* AgInS2 (space group Fdd2), Zn substituting for Ag, under -1% of biaxial strain in the (110) plane, 1 in 8: PET-MAD-S 1.6 (machine-learned potential) substitutional energy -0.75 eV
* trigonal Ga₃As₂Sb (space group P3m1, #156), substitutional Sn impurity at the Sb site (Sn_Sb), 1 in 4: LDA (remark: doubtful: it includes the strain energy of another functional's geometry) substitutional energy 0.54 eV
* cubic Si₄Ge₃C (space group P4̄3m, #215), substitutional P impurity at the Ge site (P_Ge), 1 in 12: PET-OMat-S (machine-learned potential) substitutional energy -0.48 eV
* TiSiO4 (space group Cmmm), N substituting for O (next to 1 Si and 2 Ti), 1 in 16: PBEsol substitutional energy 4.85 eV
* monoclinic HfSSe (space group P2₁/m, #11), substitutional Te impurity at the S site (Te_S), 1 in 8: PET-MAD-S 1.6+D3(BJ) (machine-learned potential) substitutional energy 1.37 eV
* MnNbO4 (space group Cmmm), W substituting for Nb, 1 in 6: WC (remark: doubtful: it includes the strain energy of another functional's geometry) substitutional energy 1.99 eV
* rhombohedral HgCdTe₂ (space group R3m, #160), substitutional Li impurity at the Hg site (Li_Hg), 1 in 7: SevenNet-l3i5+D3(BJ) (machine-learned potential) substitutional energy -1.34 eV
* orthorhombic CuAgS (space group Cmcm, #63), substitutional Ni impurity at the Cu site (Ni_Cu), 1 in 8: LDA (remark: doubtful: it includes the strain energy of another functional's geometry) substitutional energy 0.09 eV
* rhombohedral Zn₂MgS₃ (space group R3m, #160), substitutional Al impurity at the Zn site (Al_Zn) (site 3 of 4), 1 in 16: PBE substitutional energy 0.94 eV
* SnSi3O8 (space group Immm), Ga substituting for Si (6-fold site), 1 in 12: PBE substitutional energy 3.60 eV
* monoclinic Nb₃TaSb₄ (space group Cm, #8), substitutional Mo impurity at the Nb site (Mo_Nb) (site 2 of 4), 1 in 12: PET-MAD-S 1.6+D3(BJ) (machine-learned potential) substitutional energy 1.02 eV
* stishovite (SiO₂), substitutional Al impurity at the Si site (Al_Si), 1 in 8: PBEsol (remark: doubtful) substitutional energy 1.09 eV
* trigonal B₃N₂P (space group P3m1, #156), substitutional C impurity at the N site (C_N) (site 2 of 2), 1 in 8: r²SCAN (remark: doubtful) substitutional energy 1.01 eV
* rhombohedral Ge₅Si₃ (space group R3m, #160), substitutional Mn impurity at the Si site (Mn_Si) (site 1 of 3), 1 in 12: PBEsol (remark: doubtful) substitutional energy 1.88 eV
* trigonal Al₆PAs₄Sb (space group P3m1, #156), substitutional S impurity at the As site (S_As) (site 3 of 4), 1 in 16: PBE (remark: doubtful) substitutional energy 0.22 eV
* NaI (space group I4/mmm), Sr substituting for Na, under -1.2% of biaxial strain in the (001) plane, 1 in 16: PET-OMat-S (machine-learned potential) substitutional energy -0.04 eV
* marcasite-type NiSb₂, substitutional Bi impurity at the Sb site (Bi_Sb), 1 in 16: PBE substitutional energy 0.33 eV
* rhombohedral AlGaPSb (space group R3m, #160), substitutional Zn impurity at the Al site (Zn_Al), 1 in 7: PBE (remark: doubtful) substitutional energy 0.11 eV
* Pt3S2Se4 (space group P-3m1), Bi substituting for Pt (next to 6 Se), 1 in 12: PET-MAD-S 1.6 (machine-learned potential) (remark: doubtful: it includes the strain energy of another functional's geometry) substitutional energy 1.31 eV
* monoclinic SnSSe (space group Cm, #8), substitutional Sb impurity at the Se site (Sb_Se) (site 4 of 4), 1 in 8: PET-OMat-S (machine-learned potential) (remark: doubtful: it includes the strain energy of another functional's geometry) substitutional energy 1.65 eV
* tetragonal CuLaOSe (space group P4/nmm, #129), substitutional Zr impurity at the La site (Zr_La), 1 in 8: RPBE (remark: doubtful: it includes the strain energy of another functional's geometry) substitutional energy 2.41 eV
* tetragonal AlIn₃P₄ (space group P4̄2m, #111), substitutional Pb impurity at the Al site (Pb_Al), under -2.4% of biaxial strain in the (001) plane, 1 in 4: PBEsol substitutional energy 2.40 eV
* cubic PtSrSi (space group P2₁3, #198), substitutional La impurity at the Sr site (La_Sr), 1 in 8: PBEsol substitutional energy -0.46 eV
* cubic Al₄HfBa (space group F4̄3m, #216), substitutional Ti impurity at the Hf site (Ti_Hf), 1 in 4: AM05 (remark: doubtful: it includes the strain energy of another functional's geometry) substitutional energy 0.42 eV